Simulation summary

With optB88-vdW//r2SCAN+rVV10, we obtain for the reaction Hf(NO3)4 → Hf(NO3)3* + NO3* at a full inhibitor layer of (dimethylamino)trimethylsilane (bound by SiMe3(NMe2) + H* → SiC3H9* + C2H7N; 2.5 per nm²) on amorphous HfO2 with 6.7 OH per nm² (1.19 nm² cell) (remark: not checked against measurements; one patch of a glass that a learned potential made) a reaction energy (from the separated reactants to the adsorbed products) of -0.98 eV. With r2SCAN+rVV10, we obtain for the reaction [C7H18NO2Si]* + Ru(tmm)(CO)3 → [C7H18NO2Si]Ru(tmm)(CO)2* + CO (Ru(tmm)(CO)3 = tricarbonyl(trimethylenemethane)ruthenium) at a full inhibitor layer of (3-aminopropyl)triethoxysilane (bound by APTES + H* → SiC7H18NO2* + C2H6O; 0.7 per nm²) on methylated amorphous SiO2 (a model of SiOCH), with 2.8 Si-CH3 and 1.4 OH per nm² (1.45 nm² cell) (remark: not checked against measurements; one patch of a glass that a learned potential made; the slab may have a lower form) a reaction energy (from the separated reactants to the adsorbed products) of 0.26 eV and a reaction energy (from the separated reactants to the separated products) of 0.45 eV.